Calculated properties

Crystal  System  Theory  Remark  B 1s binding energy shift relative to defect-free bulk in the initial-state approximation (single atom 4.1 Å from the defect centre) [eV]
hexagonal boron nitride  N antisite on the B site neighboring Mg substituting for B, using measured cell parameters, net charge -1  r2SCAN  such values missed their lab check, which had only other elements  -0.81